crystal	symmetry	functional	formation energy [eV/atom]
WNiSi2	#8	DFT (r2SCAN)	-0.12